1. In at the (10-11)[1-210] symmetric tilt grain boundary in hcp Ru, substituting on the most open Ru site, one solute atom per 0.66 nm²: r2SCAN (remark: this method missed its lab check) segregation energy from a substitutional site in bulk Ru (negative if bound) -0.34 eV